Calculated properties

compound  symmetry  case  method  result
tetragonal MgGa₂SnAs₄  I4̄2m  -  TM  cell volume per atom 24.7 A^3/atom
Ag2Ga2STe3  C2  at 1.5 GPa  hybrid DFT (HSE06)  theoretical smallest valence-to-conduction band gap at the same k-point 1.470 eV
rhombohedral InAl₄Sb₃As₂  R3m  -  hybrid DFT (HSE06)  theoretical smallest valence-to-conduction band gap at the same k-point 1.096 eV; direction-averaged hole mass mh (harmonic mean) 0.210 m_e
NbNi3  P63/mmc  -  hybrid DFT (HSE06)  DOS within ~0.2 eV of EF 0.374 states/eV per atom